Computed values

[Boltzmann equation in r2SCAN, with Y's mass set to 45] YBiO3 [R3c, No. 161], temperature: 300, mass of: Y, mass: 45.0: κl,avg (300 K, BTE, r2SCAN, mass of one element modified) = 3.38 W m⁻¹ K⁻¹, r2SCAN Boltzmann-transport lattice thermal conductivity κl along the best-conducting direction at 300 K after mass substitution on one element = 3.47 W m⁻¹ K⁻¹, lowest directional κL at 300 K (r2SCAN, phonon BTE, mass of one element altered) = 3.33 W m⁻¹ K⁻¹, κL,max/κL,min at 300 K (r²SCAN, BTE, mass of one element modified) = 1.04, isotopically pure average lattice thermal conductivity at 300 K (r2SCAN, BTE, one element's mass changed) = 3.38 W m⁻¹ K⁻¹, mean phonon Γ/ω at 300 K (r2SCAN BTE, atomic mass of one species altered) = 3.95 %
[Boltzmann equation in r2SCAN, with Cd's mass set to 65.4] Cd2Zn2TeSe3 [C2], temperature: 300, mass of: Cd, mass: 65.4: κl,avg (300 K, BTE, r2SCAN, mass of one element modified) = 6.78 W m⁻¹ K⁻¹, r2SCAN Boltzmann-transport lattice thermal conductivity κl along the best-conducting direction at 300 K after mass substitution on one element = 6.95 W m⁻¹ K⁻¹, lowest directional κL at 300 K (r2SCAN, phonon BTE, mass of one element altered) = 6.66 W m⁻¹ K⁻¹, κL,max/κL,min at 300 K (r²SCAN, BTE, mass of one element modified) = 1.04, isotopically pure average lattice thermal conductivity at 300 K (r2SCAN, BTE, one element's mass changed) = 6.91 W m⁻¹ K⁻¹, mean phonon Γ/ω at 300 K (r2SCAN BTE, atomic mass of one species altered) = 1.43 %
[Boltzmann equation in r2SCAN, with Ga's mass set to 121.8] gallium antimonate (GaSbO4) [P2_1/c, No. 14], temperature: 300, mass of: Ga, mass: 121.8: κl,avg (300 K, BTE, r2SCAN, mass of one element modified) = 18.71 W m⁻¹ K⁻¹, r2SCAN Boltzmann-transport lattice thermal conductivity κl along the best-conducting direction at 300 K after mass substitution on one element = 25.19 W m⁻¹ K⁻¹, lowest directional κL at 300 K (r2SCAN, phonon BTE, mass of one element altered) = 15.27 W m⁻¹ K⁻¹, κL,max/κL,min at 300 K (r²SCAN, BTE, mass of one element modified) = 1.65, isotopically pure average lattice thermal conductivity at 300 K (r2SCAN, BTE, one element's mass changed) = 19.00 W m⁻¹ K⁻¹, mean phonon Γ/ω at 300 K (r2SCAN BTE, atomic mass of one species altered) = 1.02 %
[Boltzmann equation in r2SCAN, with S's mass set to 79] La4Se7S [P1, No. 1], temperature: 300, mass of: S, mass: 79.0: κl,avg (300 K, BTE, r2SCAN, mass of one element modified) = 1.83 W m⁻¹ K⁻¹, r2SCAN Boltzmann-transport lattice thermal conductivity κl along the best-conducting direction at 300 K after mass substitution on one element = 1.94 W m⁻¹ K⁻¹, lowest directional κL at 300 K (r2SCAN, phonon BTE, mass of one element altered) = 1.66 W m⁻¹ K⁻¹, κL,max/κL,min at 300 K (r²SCAN, BTE, mass of one element modified) = 1.17, isotopically pure average lattice thermal conductivity at 300 K (r2SCAN, BTE, one element's mass changed) = 1.86 W m⁻¹ K⁻¹, mean phonon Γ/ω at 300 K (r2SCAN BTE, atomic mass of one species altered) = 1.62 %